Calculated properties

wurtzite GaN [P63mc], interstitial Ti, charge +2, spin 1, about C3v symmetry, nucleus: Ga with 4 N at 1.93 to 2.00 Å, 3.94 Å from the atom with the most spin, mean of 3 alike by HSE06 → e²qQ/h for ⁶⁹Ga 15.5 MHz, asymmetry parameter of the electric-field-gradient (EFG) tensor 0.13, atomic spin population (Voronoi partitioning) 0.001 electrons, p contribution to the site's PAW-sphere spin magnetisation -0.001 electrons, d-orbital spin population in the atom's PAW sphere 0.001 electrons